First-principles data

Compound	Case	Theory	Remark	Infrared intensity (per cell, summed over both in-plane directions) [km/mol]
(NH2 + H)/AlN(10-10) at full coverage (one NH2 atop each surface Al, one H atop each surface N)	band of the symmetric Si-C stretch of CH3 bonded to Si (mixed with the Al-N stretch of NH bonded to Al and Si; Si-N stretch of NH bonded to Al and Si; the lower in wavenumber of 2 such; one mode per cell) at the reacting site after the step N-H* + SiMe3(NMe2) → N-SiMe3* + HNMe2, 0.9 nm² cell	GGA-PBEsol	not checked against measurements; the product may have lower forms; less sure, as it couples to atoms that were held; rough, from few k-points	84